Computed values

alpha-cristobalite GeO2 in P41212, -1.6% uniaxial strain along [110]; MACE-MPA-0 (machine-learned potential); strain-induced change in total energy 0.461 meV atom⁻¹; uniaxial stress (+ tensile, − compressive) -0.576 GPa
NiTaNb<sub>2</sub>W<sub>4</sub> in C2/m, (001)-plane biaxial strain: -1%; PET-OMAD-S (machine-learned potential); strain-induced change in total energy 3.505 meV atom⁻¹; average in-plane stress (tensile positive) -3.555 GPa
TiNb<sub>11</sub> in Cmmm, [100] axis strained uniaxially by -3%; PBEsol (remark: doubtful: the k-mesh, or the interpolation on it, may be too coarse); strain-induced change in total energy 2.738 meV atom⁻¹; uniaxial stress (+ tensile, − compressive) -0.989 GPa
Mn<sub>3</sub>Ge in Pm-3m, [001] axis strained uniaxially by -1.5%; r²SCAN (remark: doubtful); strain-induced change in total energy 1.645 meV atom⁻¹; uniaxial stress (+ tensile, − compressive) -1.992 GPa
BaSrRu2O6 in Imm2, +1.5% uniaxial strain along [001], other dimensions held; PET-OMat-S (machine-learned potential); strain-induced change in total energy 2.332 meV atom⁻¹; uniaxial stress (+ tensile, − compressive) 3.815 GPa
Y<sub>4</sub>Co<sub>3</sub>Zn in Pmm2, (010) biaxial strain, ε<sub>∥</sub> = +1%, ε<sub>⊥</sub> = 0; MACE-MPA-0 (machine-learned potential); strain-induced change in total energy 1.805 meV atom⁻¹; average in-plane stress (tensile positive) 1.339 GPa
rock-salt rubidium fluoride in Fm-3m, [110] axis strained uniaxially by +2%; PET-OMat-S+D3(BJ) (machine-learned potential); strain-induced change in total energy 0.844 meV atom⁻¹; uniaxial stress (+ tensile, − compressive) 0.610 GPa
In2PbFeCl6 in R-3, -2.4% uniaxial strain along [11-20]; MACE-MPA-0 (machine-learned potential); strain-induced change in total energy 0.853 meV atom⁻¹; uniaxial stress (+ tensile, − compressive) -0.363 GPa
CsGeTaS<sub>5</sub> in P-1, (001)-plane biaxial strain: +1.2%; PBEsol; strain-induced change in total energy 0.566 meV atom⁻¹; average in-plane stress (tensile positive) 0.399 GPa
BaCo6As2 in P4/mmm, +2.4% biaxial strain in the (001) plane, other dimensions held; PBEsol (remark: doubtful); strain-induced change in total energy 9.942 meV atom⁻¹
Pt<sub>2</sub>Ni<sub>3</sub>Al<sub>5</sub> in C2/m, (001) biaxial strain, ε<sub>∥</sub> = +3%, ε<sub>⊥</sub> = 0; PET-OMAD-S (machine-learned potential); strain-induced change in total energy 25.47 meV atom⁻¹; average in-plane stress (tensile positive) 9.805 GPa
ordered In<sub>0.5</sub>Al<sub>0.5</sub>P in P-4m2, [001] axis strained uniaxially by +3%; MACE-MPA-0 (machine-learned potential); strain-induced change in total energy 4.359 meV atom⁻¹; uniaxial stress (+ tensile, − compressive) 1.988 GPa
stannite-type copper cadmium tin selenide, [100] axis strained uniaxially by -1%; BEEF-vdW; strain-induced change in total energy 0.253 meV atom⁻¹; uniaxial stress (+ tensile, − compressive) -0.299 GPa
Al<sub>7</sub>P<sub>2</sub>As<sub>3</sub>Bi<sub>2</sub> in R3m, (0001) biaxial strain, ε<sub>∥</sub> = +1.6%, ε<sub>⊥</sub> = 0; r²SCAN; strain-induced change in total energy 6.022 meV atom⁻¹; average in-plane stress (tensile positive) 2.428 GPa
Nb<sub>3</sub>W<sub>3</sub>Mo<sub>2</sub> in Cmm2, +3% strain along [100], no Poisson relaxation; SevenNet-l3i5 (machine-learned potential); strain-induced change in total energy 14.67 meV atom⁻¹; uniaxial stress (+ tensile, − compressive) 9.040 GPa
B20 cobalt monosilicide in P2<sub>1</sub>3, (110)-plane biaxial strain: -1.5%; PBEsol; strain-induced change in total energy 7.070 meV atom⁻¹; average in-plane stress (tensile positive) -7.202 GPa